{"compound": "MgHgTe2", "space_group": "I-42d", "method": "PBEsol", "conduction-band effective mass [m0]": 0.08}
{"compound": "Ta3Pt5", "space_group": "Cmmm, #65", "method": "PBEsol", "mean atomic volume [Å³ per atom]": 15.7}
{"compound": "IrPtNi2Si4", "space_group": "Pm, #6", "system": "arsenic substituting for silicon (As_Si) (next to 2 Ir, 2 Ni, 2 Pt and 2 Si), 12.5% As-doped", "method": "r2SCAN", "lattice parameter a [Å]": 7.862, "b lattice parameter [Å]": 3.516, "c-axis length [Å]": 7.935, "doped-site bond distance d_avg, averaged over the 8 nearest neighbours [Å]": 2.572, "ΔV_atom/V_atom [%]": 1.868}
{"compound": "ZrTaO4 (001) surface", "space_group": "P21/c, #14", "system": "10.5 Å slab", "method": "LDA", "conduction band minimum below the vacuum level [eV]": 4.38}
{"compound": "TaPt5", "space_group": "C2/m, #12", "method": "r2SCAN+SOC", "remark": "doubtful: it includes the strain energy of another functional's geometry", "enthalpy of formation [eV/atom]": -0.54}
{"compound": "Ti2Cr2C3", "space_group": "C2/m, #12", "method": "PBEsol", "theoretical bandgap [eV]": 0.00}
{"compound": "In4Ga4P3As5", "space_group": "Pm, #6", "system": "bismuth substituting for arsenic (Bi_As) (site 3 of 5), 1 out of 10", "method": "r2SCAN", "lattice parameter a [Å]": 9.804, "b lattice parameter [Å]": 4.105, "c-axis length [Å]": 9.918, "doped-site bond distance d_avg, averaged over the 4 nearest neighbours [Å]": 2.793, "ΔV_atom/V_atom [%]": 1.927}
{"compound": "Pb4Sn2S2TeSe3", "space_group": "Cm", "method": "r2SCAN", "remark": "doubtful: it includes the strain energy of another functional's geometry", "enthalpy of formation [eV/atom]": -0.53}
{"compound": "Hf3Zr6Ti3Fe2Se4", "space_group": "P31m", "method": "PET-OMat-S (machine-learned potential)", "mean atomic volume [Å³ per atom]": 18.5}
{"compound": "Nb4AlB", "space_group": "P4/mcc, #124", "method": "PBEsol", "B_0 [GPa]": 192}
{"compound": "CaHgBr2 (11-20) surface", "space_group": "R-3m, #166", "system": "14.5 Å slab", "method": "HSE06", "remark": "doubtful: the result may owe much to the strain of another method's geometry", "valence band maximum below the vacuum level [eV]": 4.89}
{"compound": "MoAl12", "space_group": "Im-3", "method": "rVV10", "D(E) averaged from about 0.4 eV below to about 0.4 eV above E_F [states/eV per atom]": 0.355}
{"compound": "TiTa2Te4", "space_group": "C2/m", "system": "(110) surface, 3.5 Å film", "method": "optPBE-vdW", "remark": "doubtful: it includes the strain energy of another functional's geometry", "surface energy σ [J/m²]": 0.76}
{"compound": "Rb2ReCl6 (111) surface", "space_group": "Fm-3m, #225", "system": "23.0 Å slab", "method": "r2SCAN", "remark": "not the ground state", "conduction band minimum below the vacuum level [eV]": 3.95}
{"compound": "Cd3Zn3Se5Te", "space_group": "P3m1, #156", "system": "iodine substituting for selenium (I_Se) (site 2 of 5), 1 out of 15", "method": "PBEsol", "theoretical largest spacing between adjacent energy levels near the Fermi level [eV]": 0.345, "theoretical HOMO-LUMO gap [eV]": 0.000}
{"compound": "VO2", "space_group": "I4/m, #87", "method": "r2SCAN", "D(E) averaged from about 0.4 eV below to about 0.4 eV above E_F [states/eV per atom]": 0.397, "near-E_F spin polarization [%]": 99.97, "largest local magnetic moment (spin contribution) [μ_B]": 0.921}